| compound | symmetry | functional | result |
|---|---|---|---|
| rhombohedral aluminum rhodium oxide Al₃RhO₆ | #146 | hybrid DFT (HSE06) | calculated energy band gap 4.4 eV |
| monoclinic intermetallic K₂PtBi₂ | #14 | r2SCAN+rVV10 | formation enthalpy -0.4 eV/atom |